Calculated properties

(10-10)-oriented Zr6CO2 surface (No. 162), thickness t = 4.9 Å by SevenNet-0 (machine-learned potential) → surface energy 1.0 J/m²
(110)-oriented Au4RhY5 surface (No. 123), thickness t = 5.0 Å by HSE06 (remark: doubtful: it includes the strain energy of another functional's geometry) → surface energy 1.0 J/m²
(100)-oriented GaFrP surface (No. 71), thickness t = 3.9 Å by PBEsol → surface energy 0.5 J/m²
(100)-oriented CdMgS2 surface (No. 33), thickness t = 3.5 Å by HSE06 → surface energy 0.4 J/m²
(010)-oriented Cd5SSe2Te2 surface (No. 8), thickness t = 6.6 Å by HISS (remark: doubtful: it includes the strain energy of another functional's geometry) → surface energy 0.3 J/m²
VMo (P4/nmm), (101) surface, 10.9 Å film by LDA (remark: doubtful: it includes the strain energy of another functional's geometry) → surface energy 3.3 J/m²
(001)-oriented KICl2 surface (No. 15), thickness t = 8.7 Å by sX-LDA (remark: doubtful: it includes the strain energy of another functional's geometry) → surface energy 0.1 J/m²
(100)-oriented TlSbO4 surface (No. 65), thickness t = 10.3 Å by PBEsol → surface energy 1.6 J/m²
(10-10)-oriented NiScMg surface (No. 189), thickness t = 6.1 Å by r2SCAN → surface energy 1.4 J/m²
CrZn4 (I4/m), (110) surface, 12.6 Å film by vdW-DF (remark: doubtful: it includes the strain energy of another functional's geometry) → surface energy 1.1 J/m²
Mg2CdZnSe4 (Cm), (010) surface, 8.3 Å film by PBEsol → surface energy 0.4 J/m²
(110)-oriented YLa2Mg surface (No. 99), thickness t = 5.2 Å by PBEsol → surface energy 0.9 J/m²
(101)-oriented WNb4Si3 surface (No. 140), thickness t = 9.0 Å by HISS (remark: doubtful: it includes the strain energy of another functional's geometry) → surface energy 2.6 J/m²
(100)-oriented Sc3CAs surface (No. 63), thickness t = 3.5 Å by vdW-DF2 (remark: doubtful: it includes the strain energy of another functional's geometry) → surface energy 1.3 J/m²
(110)-oriented Ru3WTi4 surface (No. 123), thickness t = 6.5 Å by PBEsol → surface energy 2.9 J/m²
(010)-oriented Ga2S2Te surface (No. 9), thickness t = 6.9 Å by PET-OMAD-S+D3(BJ) (machine-learned potential) → surface energy 0.7 J/m²
(10-11)-oriented Ga2InLa4 surface (No. 166), thickness t = 13.4 Å by r2SCAN → surface energy 0.9 J/m²
(110)-oriented MgCa4 surface (No. 114), thickness t = 14.9 Å by PET-OMat-S (machine-learned potential) → surface energy 0.4 J/m²
PdCuZnAl (P4mm), (110) surface, 12.9 Å film by LDA (remark: doubtful: it includes the strain energy of another functional's geometry) → surface energy 1.7 J/m²
BaVAsO6 (P312), (11-20) surface, 7.5 Å film by SCAN (remark: doubtful: it includes the strain energy of another functional's geometry) → surface energy 0.6 J/m²
(11-20)-oriented Al4CuAg2Ir surface (No. 156), thickness t = 8.4 Å by r2SCAN (remark: doubtful: the cells may differ in a second way, such as a distortion that only some of them made, so their differences needn't come from the stated change) → surface energy 1.3 J/m²
(10-10)-oriented Al3Ga2RuSc3 surface (No. 189), thickness t = 22.9 Å by HSEsol (remark: doubtful: it includes the strain energy of another functional's geometry) → surface energy 1.8 J/m²
(110)-oriented ZnIr2V surface (No. 123), thickness t = 7.9 Å by PET-OMAD-S (machine-learned potential) → surface energy 2.6 J/m²
Ti2NbMoC4 (R-3m), (11-20) surface, 4.6 Å film by PET-OMAD-S (machine-learned potential) → surface energy 3.5 J/m²
(100)-oriented Mo5W7 surface (No. 12), thickness t = 20.0 Å by r2SCAN → surface energy 3.3 J/m²
Tl2HgSnTe4 (I-42m), (100) surface, 4.2 Å film by PET-OMAD-S (machine-learned potential) → surface energy 0.2 J/m²
(010)-oriented VTiS3 surface (No. 11), thickness t = 9.7 Å by PBEsol → surface energy 1.0 J/m²
(101)-oriented SnWV surface (No. 139), thickness t = 9.4 Å by PET-OMat-S (machine-learned potential) → surface energy 1.9 J/m²
(100)-oriented NiTa8 surface (No. 139), thickness t = 9.5 Å by EAM (force field) → surface energy 2.4 J/m²
CrIr2Rh (Ama2), (100) surface, 8.5 Å film by MS-B86bl (remark: doubtful: it includes the strain energy of another functional's geometry) → surface energy 2.6 J/m²
(110)-oriented TaHfC2 surface (No. 129), thickness t = 6.8 Å by PBEsol → surface energy 1.8 J/m²
(11-20)-oriented CuGePSe surface (No. 160), thickness t = 17.3 Å by r2SCAN → surface energy 0.6 J/m²